Computed values

| formula | case | theory | remark | work function Φ [eV] |
|---|---|---|---|---|
| Nb2Pt2SeS3Te4 | sheet | DFT (LDA) | doubtful | 4.72 |